SevenNet-0 (machine-learned potential) predicts that SnAl₂MgO₆ (space group P-3m1, No. 164) has a bulk modulus K of 60 GPa.